HfO₂ (Pca2₁) doped with Ce at 6.25% of the cation sublattice, (001)-oriented film at +3% biaxial strain, single Hf₃₀Ce₂O₆₄ special quasirandom structure by r²SCAN+rVV10 → mean Bader charge of Hf 2.73 e
wurtzite ZnO with Hf on 4.17% of the cation sites and compensating vacancies on 4.17% of the cation sites, stress-free, one quasi-random Zn44Hf2O48 cell by r²SCAN+rVV10 → mean Bader charge of Hf 2.58 e